Simulation summary

- GaSb$_{3}$Ti$_{2}$ [P$\bar{4}$m2], constrained to the Zr$_{2}$GaSb$_{3}$ lattice: PET-OMAD-S (machine-learned potential) lowest ω$_{opt}$(Γ) (< 0 if imaginary) 40.29 1/cm
- C$_{2}$N$_{2}$NbW$_{3}$ [Pmm2]: r2SCAN-L DOS within ~0.2 eV of E$_{F}$ 0.268 states/eV per atom
- BeS$_{5}$Zn$_{4}$ [I$\bar{4}$m2], ε$_{biax}$ = +1.2% in the (001) plane: PET-OMAD-S+D3(BJ) (machine-learned potential) (remark: without LO-TO splitting) highest-frequency Γ mode without LO–TO splitting 565 1/cm
- BC8 Si, +1.2% uniaxial deformation along [111]: PBEsol (remark: without LO-TO splitting) highest-frequency Γ mode without LO–TO splitting 451 1/cm [lab value: unstrained Si (diamond, Fd-3m): highest zone-centre phonon 519.5 cm⁻¹ (Raman)]
- Cd$_{5}$HgS$_{2}$Te$_{4}$ [P3m1]: HISS calculated band-gap energy 1.0 eV
- Be$_{2}$HgMgTe$_{4}$ [P$\bar{4}$2m]: r2SCAN+D3(BJ) atomic volume 28 A^3/atom
- Ge$_{2}$MoTaV$_{2}$ [P4mm]: PET-OMAD-S (machine-learned potential) E$_{form}$ -0.3 eV/atom
- ordered Mg$_{0.5}$Hg$_{0.5}$F$_{2}$ [P4/mmm]: LDA average electron effective mass 0.40 m_e